Calculated properties

orthorhombic KCuPuS3 (No. 63) by r2SCAN meta-GGA -> minimum copper–sulfur bond distance d_min 2.28 angstrom, minimum plutonium–sulfur bond distance d_min 2.70 angstrom, minimum potassium–sulfur bond distance d_min 3.22 angstrom
Cs5AuI4 (I4/m) by r2SCAN+rVV10 -> minimum cesium–gold bond distance d_min 3.64 angstrom, minimum cesium–iodine bond distance d_min 3.78 angstrom
HoAgPb (P63mc) by r2SCAN meta-GGA -> minimum silver–lead bond distance d_min 2.85 angstrom, minimum holmium–silver bond distance d_min 3.05 angstrom
hexagonal Ta3SnB2 (No. 194) by r2SCAN meta-GGA -> minimum tantalum–boron bond distance d_min 2.22 angstrom, minimum tantalum–tin bond distance d_min 2.96 angstrom
trigonal Bi2Sn2Te2S3 (No. 164) by r2SCAN+rVV10 -> minimum tin–sulfur bond distance d_min 2.90 angstrom, minimum bismuth–sulfur bond distance d_min 3.01 angstrom, minimum bismuth–tellurium bond distance d_min 3.02 angstrom
cubic Ag2CrO4 (No. 227) by r2SCAN meta-GGA -> minimum chromium–oxygen bond distance d_min 1.66 angstrom, minimum silver–oxygen bond distance d_min 2.43 angstrom
monoclinic La4MnCl5 (No. 12) by r2SCAN+rVV10 -> minimum lanthanum–manganese bond distance d_min 2.45 angstrom, minimum lanthanum–chlorine bond distance d_min 2.90 angstrom
monoclinic C14H21NO (No. 4) by r2SCAN+rVV10 -> minimum carbon–hydrogen bond distance d_min 1.09 angstrom, minimum carbon–oxygen bond distance d_min 1.22 angstrom, C–C nearest-neighbor distance 1.34 angstrom, minimum carbon–nitrogen bond distance d_min 1.44 angstrom